DFT results

crystal & symmetry & method & result \\
\hline
Ni$_5$ZrO$_4$(BO$_3$)$_2$ & Pmc2$_1$ & r2SCAN+U & elastic stiffness constant C$_{44}$ 91.6 GPa; elastic stiffness constant C$_{55}$ 42.4 GPa; elastic stiffness constant C$_{66}$ 50.5 GPa \\
MnNiAs$_6$ & C2/m & r²SCAN & elastic stiffness constant C$_{11}$ 141 GPa; elastic stiffness constant C$_{12}$ 13.9 GPa; elastic stiffness constant C$_{13}$ 24.0 GPa; elastic stiffness constant C$_{22}$ 151 GPa; elastic stiffness constant C$_{23}$ 15.8 GPa; elastic stiffness constant C$_{33}$ 129 GPa \\
MnB$_4$ & Immm & r²SCAN & elastic stiffness constant C$_{11}$ 553 GPa; elastic stiffness constant C$_{12}$ 112 GPa; elastic stiffness constant C$_{13}$ 85.7 GPa; elastic stiffness constant C$_{22}$ 576 GPa; elastic stiffness constant C$_{23}$ 49.2 GPa; elastic stiffness constant C$_{33}$ 1006 GPa \\
BaMgAu2Si2 & P-3m1 & r²SCAN & elastic stiffness constant C$_{11}$ 160 GPa; elastic stiffness constant C$_{12}$ 56.6 GPa; elastic stiffness constant C$_{13}$ 50.7 GPa; elastic stiffness constant C$_{33}$ 93.5 GPa; elastic stiffness constant C$_{44}$ 33.7 GPa; elastic stiffness constant C$_{14}$ 8.1 GPa \\
Sc$_3$InB$_4$ & Pmmm & r²SCAN & elastic stiffness constant C$_{11}$ 376 GPa; elastic stiffness constant C$_{12}$ 54.2 GPa; elastic stiffness constant C$_{13}$ 68.1 GPa; elastic stiffness constant C$_{22}$ 253 GPa; elastic stiffness constant C$_{23}$ 99.5 GPa; elastic stiffness constant C$_{33}$ 160 GPa \\
(NH$_4$)$_4$P$_2$O$_7$ & C2/c & r2SCAN+rVV10 & elastic stiffness constant C$_{44}$ 7.5 GPa; elastic stiffness constant C$_{55}$ 10.3 GPa; elastic stiffness constant C$_{66}$ 11.3 GPa; elastic stiffness constant C$_{15}$ -0.8 GPa; elastic stiffness constant C$_{25}$ -0.9 GPa; elastic stiffness constant C$_{35}$ 3.8 GPa \\
MgB12C2 & Imma & r²SCAN & elastic stiffness constant C$_{11}$ 551 GPa; elastic stiffness constant C$_{12}$ 33.1 GPa; elastic stiffness constant C$_{13}$ 115 GPa; elastic stiffness constant C$_{22}$ 569 GPa; elastic stiffness constant C$_{23}$ 59.2 GPa; elastic stiffness constant C$_{33}$ 581 GPa \\
stillwellite-type BaBAsO$_5$ & - & r²SCAN & elastic stiffness constant C$_{11}$ 135 GPa; elastic stiffness constant C$_{12}$ 56.5 GPa; elastic stiffness constant C$_{13}$ 38.6 GPa; elastic stiffness constant C$_{33}$ 229 GPa; elastic stiffness constant C$_{44}$ 35.8 GPa; elastic stiffness constant C$_{14}$ -0.7 GPa \\
CaCu5Si2 & Immm & r²SCAN & elastic stiffness constant C$_{11}$ 152 GPa; elastic stiffness constant C$_{12}$ 60.4 GPa; elastic stiffness constant C$_{13}$ 74.0 GPa; elastic stiffness constant C$_{22}$ 215 GPa; elastic stiffness constant C$_{23}$ 54.6 GPa; elastic stiffness constant C$_{33}$ 181 GPa \\
Ni$_5$O$_6$ & C2/m & r2SCAN+U & elastic stiffness constant C$_{11}$ 269 GPa; elastic stiffness constant C$_{12}$ 94.2 GPa; elastic stiffness constant C$_{13}$ 102 GPa; elastic stiffness constant C$_{22}$ 324 GPa; elastic stiffness constant C$_{23}$ 114 GPa; elastic stiffness constant C$_{33}$ 284 GPa \\
K$_2$Fe$_2$(SO$_4$)$_3$ & P2$_1$2$_1$2$_1$ & r2SCAN+U & elastic stiffness constant C$_{44}$ 29.5 GPa; elastic stiffness constant C$_{55}$ 19.5 GPa; elastic stiffness constant C$_{66}$ 21.2 GPa \\
EuAuAs & P63/mmc & r²SCAN & elastic stiffness constant C$_{11}$ 142 GPa; elastic stiffness constant C$_{12}$ 62.5 GPa; elastic stiffness constant C$_{13}$ 38.6 GPa; elastic stiffness constant C$_{33}$ 77.2 GPa; elastic stiffness constant C$_{44}$ 30.0 GPa \\
Cd$_2$FeGeO$_4$ & P1 & r2SCAN+U & elastic stiffness constant C$_{24}$ 1.4 GPa; elastic stiffness constant C$_{25}$ -0.9 GPa; elastic stiffness constant C$_{26}$ 8.6 GPa; elastic stiffness constant C$_{34}$ 7.1 GPa; elastic stiffness constant C$_{35}$ -9.4 GPa; elastic stiffness constant C$_{36}$ 10.0 GPa \\
VW$_4$Si$_3$ & I4/mcm & r²SCAN & elastic stiffness constant C$_{11}$ 481 GPa; elastic stiffness constant C$_{12}$ 201 GPa; elastic stiffness constant C$_{13}$ 171 GPa; elastic stiffness constant C$_{33}$ 446 GPa; elastic stiffness constant C$_{44}$ 137 GPa; elastic stiffness constant C$_{66}$ 160 GPa \\
C$_{10}$H$_6$N$_6$O$_3$ & P$\bar{1}$ & r2SCAN+rVV10 & elastic stiffness constant C$_{45}$ 1.0 GPa; elastic stiffness constant C$_{46}$ 2.3 GPa; elastic stiffness constant C$_{56}$ 1.4 GPa \\
Ba3Ag4Al7 & C2/m & r²SCAN & elastic stiffness constant C$_{11}$ 61.6 GPa; elastic stiffness constant C$_{12}$ 30.9 GPa; elastic stiffness constant C$_{13}$ 15.1 GPa; elastic stiffness constant C$_{22}$ 98.4 GPa; elastic stiffness constant C$_{23}$ 29.9 GPa; elastic stiffness constant C$_{33}$ 63.6 GPa \\
La$_6$Sb$_2$As$_3$Te & C2/m & r2SCAN+rVV10 & elastic stiffness constant C$_{44}$ 65.9 GPa; elastic stiffness constant C$_{55}$ 32.3 GPa; elastic stiffness constant C$_{66}$ 28.2 GPa; elastic stiffness constant C$_{15}$ 17.3 GPa; elastic stiffness constant C$_{25}$ -9.7 GPa; elastic stiffness constant C$_{35}$ -8.2 GPa \\
Sr$_3$LaMn$_2$O$_8$ & Amm2 & r2SCAN+U & elastic stiffness constant C$_{11}$ 239 GPa; elastic stiffness constant C$_{12}$ 80.6 GPa; elastic stiffness constant C$_{13}$ 90.8 GPa; elastic stiffness constant C$_{22}$ 241 GPa; elastic stiffness constant C$_{23}$ 91.0 GPa; elastic stiffness constant C$_{33}$ 265 GPa \\
Au$_4$SnSb$_3$ & Pm$\bar{3}$m & r²SCAN & elastic stiffness constant C$_{11}$ 187 GPa; elastic stiffness constant C$_{12}$ 41.2 GPa; elastic stiffness constant C$_{44}$ 8.8 GPa \\
Mn$_2$Fe$_3$Al$_3$ & Immm & r²SCAN & elastic stiffness constant C$_{44}$ 151 GPa; elastic stiffness constant C$_{55}$ 86.7 GPa; elastic stiffness constant C$_{66}$ 103 GPa \\
Bi(HSeO$_3$)(SeO$_3$) & Cc & r2SCAN+rVV10 & elastic stiffness constant C$_{46}$ 1.0 GPa \\
Eu(OH)Cl & P6$_3$mc & r²SCAN & elastic stiffness constant C$_{11}$ 71.6 GPa; elastic stiffness constant C$_{12}$ 33.5 GPa; elastic stiffness constant C$_{13}$ 24.8 GPa; elastic stiffness constant C$_{33}$ 65.3 GPa; elastic stiffness constant C$_{44}$ 16.2 GPa \\
Ag$_7$SbTe$_6$ & R3 & r2SCAN+rVV10 & elastic stiffness constant C$_{15}$ 3.9 GPa \\
LaNiSi$_3$ & I4mm & r²SCAN & elastic stiffness constant C$_{11}$ 191 GPa; elastic stiffness constant C$_{12}$ 74.0 GPa; elastic stiffness constant C$_{13}$ 73.0 GPa; elastic stiffness constant C$_{33}$ 211 GPa; elastic stiffness constant C$_{44}$ 84.9 GPa; elastic stiffness constant C$_{66}$ 74.0 GPa \\
SrCu2Si2 & I4/mmm & r²SCAN & elastic stiffness constant C$_{11}$ 181 GPa; elastic stiffness constant C$_{12}$ 32.9 GPa; elastic stiffness constant C$_{13}$ 59.0 GPa; elastic stiffness constant C$_{33}$ 166 GPa; elastic stiffness constant C$_{44}$ 69.3 GPa; elastic stiffness constant C$_{66}$ 49.6 GPa \\
Ru2TeSe3 & Pm & r2SCAN+rVV10 & elastic stiffness constant C$_{46}$ 10.7 GPa \\
V$_5$Al$_2$C$_3$ & R$\bar{3}$m & r²SCAN & elastic stiffness constant C$_{11}$ 394 GPa; elastic stiffness constant C$_{12}$ 84.2 GPa; elastic stiffness constant C$_{13}$ 118 GPa; elastic stiffness constant C$_{33}$ 366 GPa; elastic stiffness constant C$_{44}$ 165 GPa; elastic stiffness constant C$_{14}$ -1.4 GPa \\
ScZr$_4$N$_5$ & I4/m & r²SCAN & elastic stiffness constant C$_{11}$ 510 GPa; elastic stiffness constant C$_{12}$ 140 GPa; elastic stiffness constant C$_{13}$ 116 GPa; elastic stiffness constant C$_{33}$ 529 GPa; elastic stiffness constant C$_{44}$ 144 GPa; elastic stiffness constant C$_{66}$ 167 GPa \\
MnPd6Pt5 & Cmmm & r²SCAN & elastic stiffness constant C$_{11}$ 264 GPa; elastic stiffness constant C$_{12}$ 185 GPa; elastic stiffness constant C$_{13}$ 187 GPa; elastic stiffness constant C$_{22}$ 265 GPa; elastic stiffness constant C$_{23}$ 182 GPa; elastic stiffness constant C$_{33}$ 263 GPa \\
La$_2$FeSi$_2$ & C2/m & r²SCAN & elastic stiffness constant C$_{46}$ 8.5 GPa \\
Hf$_2$ON$_2$ & P1 & r²SCAN & elastic stiffness constant C$_{45}$ 7.6 GPa; elastic stiffness constant C$_{46}$ 0.1 GPa; elastic stiffness constant C$_{56}$ 0.1 GPa \\
AuCuNb2S4 & No. 164 & r²SCAN & elastic stiffness constant C$_{11}$ 163 GPa; elastic stiffness constant C$_{12}$ 45.0 GPa; elastic stiffness constant C$_{13}$ 73.9 GPa; elastic stiffness constant C$_{33}$ 396 GPa; elastic stiffness constant C$_{44}$ 16.9 GPa; elastic stiffness constant C$_{14}$ 0.3 GPa \\